With r2SCAN-D4//PBE0-D3(BJ), we obtain for the gas-phase reaction SnCl4(NH3) → SnCl4 + NH3 (remark: not checked against measurements) an enthalpy of bond dissociation at 298 K of 65.7 kJ mol⁻¹. Calculations on the gas-phase reaction BCl2(OMe) → BCl2 + OMe with ωB97M-V//PBE0-D3(BJ) (remark: not checked against measurements) yield an enthalpy of bond dissociation at 298 K of 568.9 kJ mol⁻¹, a Gibbs free energy of reaction at 298 K and 1 bar of 518 kJ mol⁻¹, a Gibbs free energy of reaction at 500 K and 1 bar of 483 kJ mol⁻¹ and a Gibbs free energy of reaction at 700 K and 1 bar of 448 kJ mol⁻¹. With PBE0-D3(BJ), we obtain for the gas-phase reaction Co(CO)2(NO)(NMe3) → Co(CO)(NO)(NMe3) + CO (remark: this method missed its lab check; the functionals disagree widely) an enthalpy of bond dissociation at 298 K of 129.1 kJ mol⁻¹ and a reaction entropy change at 298 K, 1 bar of 167 J/(mol K). Calculations on the gas-phase reaction InCl2(Me-amd) → InCl(Me-amd) + Cl (Me-amd: N,N'-dimethylacetamidinato) with CCSD(T)//PBE0-D3(BJ) (remark: not checked against measurements) yield an enthalpy of bond dissociation at 298 K of 390.1 kJ mol⁻¹. Calculations on the gas-phase reaction GaCl2(OMe) → GaCl2 + OMe with CCSD(T)//PBE0-D3(BJ) (remark: not checked against measurements) yield an enthalpy of bond dissociation at 298 K of 368.9 kJ mol⁻¹. Calculations on the gas-phase reaction MnBr(CO)5 → Mn(CO)5 + Br with ωB97M-V//PBE0-D3(BJ) yield an enthalpy of bond dissociation at 298 K of 273.1 kJ mol⁻¹, a Gibbs free energy of reaction at 298 K and 1 bar of 231 kJ mol⁻¹, a Gibbs free energy of reaction at 500 K and 1 bar of 202 kJ mol⁻¹ and a Gibbs free energy of reaction at 700 K and 1 bar of 173 kJ mol⁻¹. Calculations on the gas-phase reaction SnMe3Et → SnMe2Et + Me with r2SCAN-D4//PBE0-D3(BJ) yield an enthalpy of bond dissociation at 298 K of 264.2 kJ mol⁻¹. Calculations on the gas-phase reaction CH3Br → CH2Br + H with CCSD(T)//PBE0-D3(BJ) yield an enthalpy of bond dissociation at 298 K of 420.3 kJ mol⁻¹. With ωB97M(2)//PBE0-D3(BJ), we obtain for the gas-phase reaction Ru(C2H4)(CO)4 → Ru(C2H4)(CO)3 + CO (remark: this method missed its lab check) an enthalpy of bond dissociation at 298 K of 150.7 kJ mol⁻¹. Calculations on the gas-phase reaction BaI2 → BaI + I with PBE0-D3(BJ) (remark: not checked against measurements) yield an enthalpy of bond dissociation at 298 K of 357.8 kJ mol⁻¹ and a reaction entropy change at 298 K, 1 bar of 108 J/(mol K). Calculations on the gas-phase reaction Si(nPr)(NMe2)3 → Si(NMe2)3 + nPr with ωB97M(2)//PBE0-D3(BJ) yield an enthalpy of bond dissociation at 298 K of 378.8 kJ mol⁻¹. Calculations on the gas-phase reaction In(C5Me5) → In + C5Me5 with CCSD(T)//PBE0-D3(BJ) (remark: not checked against measurements; spin-orbit coupling is treated only roughly) yield an enthalpy of bond dissociation at 298 K of 284.2 kJ mol⁻¹. With PBE0-D3(BJ), we obtain for the gas-phase reaction SbH2(NEt2) → SbH2 + NEt2 (remark: not checked against measurements) an enthalpy of bond dissociation at 298 K of 187.7 kJ mol⁻¹ and a reaction entropy change at 298 K, 1 bar of 172 J/(mol K). With ωB97M(2)//PBE0-D3(BJ), we obtain for the gas-phase reaction P(iPr)3 → P(iPr)2 + iPr an enthalpy of bond dissociation at 298 K of 282.9 kJ mol⁻¹. With ωB97M-V//PBE0-D3(BJ), we obtain for the gas-phase reaction Cu(OtBu) → Cu + OtBu (remark: not checked against measurements) an enthalpy of bond dissociation at 298 K of 259.1 kJ mol⁻¹, a Gibbs free energy of reaction at 298 K and 1 bar of 222 kJ mol⁻¹, a Gibbs free energy of reaction at 500 K and 1 bar of 195 kJ mol⁻¹ and a Gibbs free energy of reaction at 700 K and 1 bar of 169 kJ mol⁻¹. With PBE0-D3(BJ), we obtain for the gas-phase reaction In(CH2SiMe3)Cl2 → InCl2 + CH2SiMe3 (remark: not checked against measurements) an enthalpy of bond dissociation at 298 K of 260.9 kJ mol⁻¹ and a reaction entropy change at 298 K, 1 bar of 190 J/(mol K).